Calculations on monoclinic Ra$_{5}$SrSe$_{6}$ (C2/m) with r2SCAN+rVV10 yield a Bader partial charge averaged over Ra sites of 1.47 e, a Bader partial charge averaged over Sr sites of 1.54 e and a Bader partial charge averaged over Se sites of -1.48 e. With r2SCAN, we obtain for orthorhombic Sr$_{2}$LaF$_{8}$ (Immm) a Bader partial charge averaged over Sr sites of 1.73 e, a Bader partial charge averaged over La sites of 2.40 e and a Bader partial charge averaged over F sites of -0.73 e. With r2SCAN+U, we obtain for monoclinic Fr$_{2}$K$_{4}$Fe$_{2}$O$_{5}$ (C2/m) a Bader partial charge averaged over Fr sites of 0.77 e, a Bader partial charge averaged over K sites of 0.80 e, a Bader partial charge averaged over Fe sites of 1.13 e and a Bader partial charge averaged over O sites of -1.40 e. With r2SCAN+rVV10, we obtain for orthorhombic K$_{2}$NiSe$_{2}$ (Immm) a Bader partial charge averaged over K sites of 0.78 e, a Bader partial charge averaged over Ni sites of 0.29 e and a Bader partial charge averaged over Se sites of -0.92 e. Calculations on trigonal KCoAu$_{3}$(CN)$_{6}$ (P312) with r2SCAN yield a Bader partial charge averaged over K sites of 0.88 e, a Bader partial charge averaged over Co sites of 1.49 e, a Bader partial charge averaged over Au sites of 0.34 e, a Bader partial charge averaged over C sites of 0.89 e and a Bader partial charge averaged over N sites of -1.45 e. With r2SCAN+rVV10, we obtain for monoclinic Y$_{2}$Te (C2/m) a Bader partial charge averaged over Y sites of 0.83 e and a Bader partial charge averaged over Te sites of -1.67 e. With r2SCAN+U, we obtain for tetragonal InSnMoO$_{6}$ (P4$_{2}$nm) a Bader partial charge averaged over In sites of 2.03 e, a Bader partial charge averaged over Sn sites of 2.60 e, a Bader partial charge averaged over Mo sites of 2.73 e and a Bader partial charge averaged over O sites of -1.23 e. Calculations on Ca2InGa (Fm-3m) with r2SCAN yield a Bader partial charge averaged over Ca sites of 1.30 e, a Bader partial charge averaged over In sites of -1.34 e and a Bader partial charge averaged over Ga sites of -1.27 e. With r2SCAN, we obtain for hexagonal Zr$_{5}$Sn$_{3}$C (P6$_{3}$/mcm) a Bader partial charge averaged over Zr sites of 1.35 e, a Bader partial charge averaged over Sn sites of -1.57 e and a Bader partial charge averaged over C sites of -2.02 e. With r2SCAN+rVV10, we obtain for Tl2CaCeS4 (P2/m) a Bader partial charge averaged over Tl sites of 0.61 e, a Bader partial charge averaged over Ca sites of 1.51 e, a Bader partial charge averaged over Ce sites of 1.94 e and a Bader partial charge averaged over S sites of -1.17 e. Calculations on monoclinic Ba$_{2}$CdBr$_{6}$ (P2$_{1}$/c) with r2SCAN+rVV10 yield a Bader partial charge averaged over Ba sites of 1.58 e, a Bader partial charge averaged over Cd sites of 1.06 e and a Bader partial charge averaged over Br sites of -0.70 e. Calculations on monoclinic InGa$_{2}$N$_{3}$ (Cc) with r2SCAN yield a Bader partial charge averaged over In sites of 1.54 e, a Bader partial charge averaged over Ga sites of 1.63 e and a Bader partial charge averaged over N sites of -1.60 e. Calculations on orthorhombic MoCoNi (Imm2) with r2SCAN yield a Bader partial charge averaged over Mo sites of 0.55 e, a Bader partial charge averaged over Co sites of -0.21 e and a Bader partial charge averaged over Ni sites of -0.34 e. Calculations on Zr10RhSb5 (I422) with r2SCAN yield a Bader partial charge averaged over Zr sites of 1.03 e, a Bader partial charge averaged over Rh sites of -1.98 e and a Bader partial charge averaged over Sb sites of -1.67 e. With r2SCAN, we obtain for La2Ni4Ga5 (Fmmm) a Bader partial charge averaged over La sites of 1.46 e, a Bader partial charge averaged over Ni sites of -0.55 e and a Bader partial charge averaged over Ga sites of -0.15 e. Calculations on CaNiCN (P4/nmm) with r2SCAN yield a Bader partial charge averaged over Ca sites of 1.44 e, a Bader partial charge averaged over Ni sites of 0.26 e, a Bader partial charge averaged over C sites of -0.05 e and a Bader partial charge averaged over N sites of -1.64 e. With r2SCAN, we obtain for LaGa3Ge (Cmcm) a Bader partial charge averaged over La sites of 1.50 e, a Bader partial charge averaged over Ga sites of -0.27 e and a Bader partial charge averaged over Ge sites of -0.69 e. Calculations on K3Nd(C2O4)3·3H2O (P-1) with r2SCAN+rVV10 yield a Bader partial charge averaged over K sites of 0.89 e, a Bader partial charge averaged over Nd sites of 2.32 e, a Bader partial charge averaged over H sites of 0.62 e, a Bader partial charge averaged over C sites of 1.74 e and a Bader partial charge averaged over O sites of -1.28 e. With r2SCAN+rVV10, we obtain for Ca4GaN (Cmcm) a Bader partial charge averaged over Ca sites of 1.23 e, a Bader partial charge averaged over Ga sites of -2.82 e and a Bader partial charge averaged over N sites of -2.10 e. With r2SCAN, we obtain for orthorhombic Ti$_{6}$VRh$_{5}$ (Cmmm) a Bader partial charge averaged over Ti sites of 1.33 e, a Bader partial charge averaged over V sites of -0.10 e and a Bader partial charge averaged over Rh sites of -1.58 e. With r2SCAN, we obtain for orthorhombic Ca$_{3}$Au$_{9}$Al$_{2}$ (Immm) a Bader partial charge averaged over Ca sites of 1.47 e, a Bader partial charge averaged over Au sites of -0.87 e and a Bader partial charge averaged over Al sites of 1.70 e. Calculations on monoclinic SnP$_{2}$O$_{7}$ (P2$_{1}$/c) with r2SCAN yield a Bader partial charge averaged over Sn sites of 2.79 e, a Bader partial charge averaged over P sites of 3.92 e and a Bader partial charge averaged over O sites of -1.52 e. With r2SCAN, we obtain for monoclinic Na$_{4}$PdGeO$_{6}$ (C2) a Bader partial charge averaged over Na sites of 0.86 e, a Bader partial charge averaged over Pd sites of 1.39 e, a Bader partial charge averaged over Ge sites of 2.43 e and a Bader partial charge averaged over O sites of -1.21 e. Calculations on orthorhombic La$_{2}$Sc$_{3}$Si$_{4}$ (Pnma) with r2SCAN yield a Bader partial charge averaged over La sites of 1.32 e, a Bader partial charge averaged over Sc sites of 1.48 e and a Bader partial charge averaged over Si sites of -1.77 e.